Calculated properties

[r2SCAN] K₂PdF₆ (P-3m1, #164), v_F⁰ defect, 27-atom cell, from the pure elements: ΔE_f = 2.82 eV
[PBEsol] Zr3Pd3NiAs4 (Pm), neutral Pd vacancy (next to 4 As), 33-atom cell, from the pure elements: ΔE_f = 1.09 eV
[PET-MAD-S 1.6+D3(BJ) (machine-learned potential)] Cd₂Zn₄S₃Se₃ (P3m1, #156), v_S⁰ defect (site 3 of 3), 48-atom cell, from the pure elements: ΔE_f = 4.12 eV
[r2SCAN] ScIn₇N₈ (C2/m, #12), v_N⁰ defect (site 1 of 4), 32-atom cell, from the pure elements: ΔE_f = 2.52 eV
[LDA] In₅As₂Sb₃ (Cm, #8), In_Sb⁰ defect (site 1 of 2), 30-atom cell, from the pure elements (remark: doubtful: it includes the strain energy of another functional's geometry): ΔE_f = 1.41 eV
[SevenNet-0 (machine-learned potential)] Zr₂GaSb₃ (P-4m2, #115), Ga_Zr⁰ defect, 24-atom cell, from the pure elements: ΔE_f = 2.07 eV
[r2SCAN] Hf3Zr3MnSn2 (P31m), neutral Sn interstitial, 27-atom cell, from the pure elements: ΔE_f = 2.96 eV
[PET-OMat-S (machine-learned potential)] ZnMoN₂ (P6₃mc, #186), Zn_Mo⁰ defect, 32-atom cell, from the pure elements: ΔE_f = 5.00 eV
[r2SCAN] Ga₃Al₃PAs₅ (P1, #1), v_As⁰ defect (site 1 of 5), 24-atom cell, from the pure elements: ΔE_f = 3.69 eV
[HSE06] TaNb₁₅ (Cmmm, #65), v_Nb⁰ defect (site 3 of 7), 32-atom cell, Nb-rich (remark: doubtful: it includes the strain energy of another functional's geometry): ΔE_f = 3.08 eV
[HSE06] BaPdTe (P63/mmc), neutral Ba vacancy, 24-atom cell, from the pure elements (remark: doubtful: it includes the strain energy of another functional's geometry): ΔE_f = 4.19 eV
[PET-OMAD-S (machine-learned potential)] In₁₃Bi₃ (Amm2, #38), Hᵢ⁰ defect, 32-atom cell, Bi-rich (remark: doubtful: it relaxed to a cell whose proportions differ from the given one's by over 8%): ΔE_f = 0.70 eV